RbSrCl3 (space group Pnma), electrons
functional: HSE06 + SOC
Seebeck coefficient at 300 K (doping 1e+18 per cm³): -380 μV/K
Seebeck coefficient at 300 K (doping 1e+19 per cm³): -191 μV/K
Seebeck coefficient at 300 K (doping 1e+20 per cm³): -58 μV/K

VSbO$_4$ (space group #109)
functional: DFT-r2SCAN
remark: without LO-TO splitting
top optical phonon: 759 cm-1

BaIn$_2$(P$_2$O$_7$)$_2$ (space group #15), negative charge carriers (e⁻)
functional: HSE06 + SOC
Seebeck coefficient at 300 K (doping 1e+18 per cm³): -404 μV/K
Seebeck coefficient at 300 K (doping 1e+19 per cm³): -213 μV/K
Seebeck coefficient at 300 K (doping 1e+20 per cm³): -68 μV/K

CoGa$_2$TiO$_6$ (space group #146), 600 K
functional: r2SCAN+U
frequency below which heat is carried (50%): 75 cm-1
frequency below which heat is carried (90%): 209 cm-1

Ba$_5$Bi$_2$OTe (space group #123)
functional: r2SCAN + SOC
remark: The undoped crystal's own electrons and holes change the coefficient by 10 μV/K or more up to 10¹⁸ per cm³ at 600 K and up to 10¹⁹ at 900 K, and the second set's often at heavier doping and lower temperature too. Those values hang on the gap, and on giving electrons and holes the same relaxation time. r2SCAN usually makes a gap too narrow. HSE06 gives these bands a gap of 0.39 eV
undoped conductivity over relaxation time (a, 300 K): 0.013 ×10¹⁸ per Ω m s
undoped conductivity over relaxation time (a, 600 K): 0.36 ×10¹⁸ per Ω m s
undoped conductivity over relaxation time (a, 900 K): 1.4 ×10¹⁸ per Ω m s
undoped conductivity over relaxation time (c, 300 K): 0.0011 ×10¹⁸ per Ω m s
undoped conductivity over relaxation time (c, 600 K): 0.027 ×10¹⁸ per Ω m s
undoped conductivity over relaxation time (c, 900 K): 0.11 ×10¹⁸ per Ω m s

BaHf$_2$F$_{11}$ (space group #72)
functional: DFT-r2SCAN
remark: has imaginary modes
most imaginary phonon frequency: -58 cm-1

Ag$_2$CdSiTe$_3$Se (space group #8)
functional: HSE06 + SOC
undoped Seebeck coefficient with scattering by density of states (600 K): -835 μV/K
undoped Seebeck coefficient with scattering by density of states (900 K): -558 μV/K

Ba$_3$ThSe$_7$ (space group #44)
functional: r2SCAN and r2SCAN+rVV10
electronic permittivity: 5.92
ionic permittivity: 6.08
refractive index: 2.43
birefringence: 0.059
reflectance below the gap: 0.174
electronic polarisability: 51.4 Å³ per formula unit